DFT results

| crystal | symmetry | case | method | remark | result |
|---|---|---|---|---|---|
| Ca$_{2}$PdAu | Fm$\bar{3}$m, cubic | - | DFT (PBEsol) | - | near-Fermi-level density of states (DOS, window half-width ≈ 0.2 eV) 0.467 states/eV per atom; average Fermi velocity 6.876 10⁵ m/s |
| SrAg$_{4}$ | I4/mmm, tetragonal | - | TM | - | near-Fermi-level density of states (DOS, window half-width ≈ 0.2 eV) 0.346 states/eV per atom |
| rock-salt TiC | Fm$\bar{3}$m, cubic | +1.5% uniaxial strain along [110], other dimensions held | WC | - | near-Fermi-level density of states (DOS, window half-width ≈ 0.2 eV) 0.154 states/eV per atom; average Fermi velocity 5.495 10⁵ m/s |
| TiRuPt | P6$_{3}$/mmc, hexagonal | - | optB88-vdW | - | near-Fermi-level density of states (DOS, window half-width ≈ 0.2 eV) 0.639 states/eV per atom |
| BaPdBiO$_{6}$ | P312, trigonal | on the lattice of BaPdSbO6 | r2SCAN+rVV10 | - | near-Fermi-level density of states (DOS, window half-width ≈ 0.2 eV) 0.944 states/eV per atom |
| LiMoOsGa | F-43m | - | mBEEF | - | near-Fermi-level density of states (DOS, window half-width ≈ 0.2 eV) 0.100 states/eV per atom |
| W$_{3}$As$_{4}$ | I4/mmm, tetragonal | - | DFT (PBEsol) | - | near-Fermi-level density of states (DOS, window half-width ≈ 0.2 eV) 0.556 states/eV per atom |
| CuAsS | P$\bar{3}$m1, trigonal | - | DFT (PBEsol) | - | near-Fermi-level density of states (DOS, window half-width ≈ 0.2 eV) 0.272 states/eV per atom |
| BeCdGe$_{2}$Bi$_{4}$ | I$\bar{4}$, tetragonal | on the lattice of BeCdSn2Bi4 | HSE06 hybrid DFT | - | near-Fermi-level density of states (DOS, window half-width ≈ 0.2 eV) 0.065 states/eV per atom |
| ScPo | P6$_{3}$/mmc, hexagonal | - | r2SCAN meta-GGA | - | near-Fermi-level density of states (DOS, window half-width ≈ 0.2 eV) 0.786 states/eV per atom |
| Ti6Ga2C | P4/mmm | -2% uniaxial strain along [001] | DFT-LDA | - | near-Fermi-level density of states (DOS, window half-width ≈ 0.2 eV) 1.062 states/eV per atom; E$_{strain}$ 2.910 meV per atom; uniaxial stress σ (positive in tension) -2.941 GPa |
| Ta$_{2}$Al$_{3}$ | Fdd2, orthorhombic | - | DFT (PBEsol) | - | near-Fermi-level density of states (DOS, window half-width ≈ 0.2 eV) 0.585 states/eV per atom |
| TaIrGe | P$\bar{6}$m2, hexagonal | - | mBEEF | - | near-Fermi-level density of states (DOS, window half-width ≈ 0.2 eV) 0.253 states/eV per atom |
| TiZr2Ru | I4/mmm | - | r2SCAN+SOC | - | near-Fermi-level density of states (DOS, window half-width ≈ 0.2 eV) 0.964 states/eV per atom |
| Mg$_{2}$ScPt$_{3}$ | P4/mmm, tetragonal | - | HSE12 | - | near-Fermi-level density of states (DOS, window half-width ≈ 0.2 eV) 0.211 states/eV per atom |
| SrMg$_{2}$PtCd | I4mm, tetragonal | on the lattice of SrMg2PtIn | r2SCAN meta-GGA | - | near-Fermi-level density of states (DOS, window half-width ≈ 0.2 eV) 0.473 states/eV per atom; Drude ħω_p (rms average over x, y and z) 5.104 eV; intraband plasma energy for polarisation parallel to the basal plane 5.119 eV; Drude plasma frequency for light polarized along c 5.074 eV; ⟨ρλ⟩ (orientational average) 14.40 10⁻¹⁶ Ω m²; ρλ figure of merit for basal-plane transport 13.98 10⁻¹⁶ Ω m² |
| AuCu4Sn | F-43m | - | DFT (PBEsol) | - | near-Fermi-level density of states (DOS, window half-width ≈ 0.2 eV) 0.356 states/eV per atom; Drude ħω_p (rms average over x, y and z) 7.136 eV; ⟨ρλ⟩ (orientational average) 8.922 10⁻¹⁶ Ω m² |
| Cu$_{2}$Al$_{7}$ | P$\bar{3}$1m, trigonal | - | MS-B86bl | doubtful | near-Fermi-level density of states (DOS, window half-width ≈ 0.2 eV) 0.326 states/eV per atom |
| Nb$_{3}$Te$_{2}$ | I4/mmm, tetragonal | - | rVV10 | - | near-Fermi-level density of states (DOS, window half-width ≈ 0.2 eV) 0.522 states/eV per atom; polycrystalline shear modulus in the Voigt-Reuss-Hill approximation 27.54 GPa; VRH Young's modulus 71.90 GPa; single-crystal elastic constant C11 184.6 GPa; single-crystal elastic constant C12 63.21 GPa; single-crystal elastic constant C13 22.50 GPa |
| Ag$_{2}$Cu | P6$_{3}$/mmc, hexagonal | - | TPSS | - | near-Fermi-level density of states (DOS, window half-width ≈ 0.2 eV) 0.276 states/eV per atom |
| Ba2Rh | P63mc | - | HSE06 hybrid DFT | - | near-Fermi-level density of states (DOS, window half-width ≈ 0.2 eV) 0.549 states/eV per atom; polycrystalline shear modulus in the Voigt-Reuss-Hill approximation 5.26 GPa; VRH Young's modulus 13.68 GPa; single-crystal elastic constant C11 31.19 GPa; single-crystal elastic constant C12 12.64 GPa; single-crystal elastic constant C13 5.03 GPa |
| YAuSi | P6$_{3}$mc, hexagonal | - | rSCAN | - | near-Fermi-level density of states (DOS, window half-width ≈ 0.2 eV) 0.384 states/eV per atom |
| HfTiSe$_{2}$Te$_{2}$ | P2/m, monoclinic | -1% uniaxial strain along [010] | optB88-vdW | - | near-Fermi-level density of states (DOS, window half-width ≈ 0.2 eV) 0.282 states/eV per atom; E$_{strain}$ 0.536 meV per atom; uniaxial stress σ (positive in tension) -0.779 GPa |
| AlB$_{2}$ | P6/mmm, hexagonal | +0.5% uniaxial strain along [0001] | rSCAN | - | near-Fermi-level density of states (DOS, window half-width ≈ 0.2 eV) 0.117 states/eV per atom |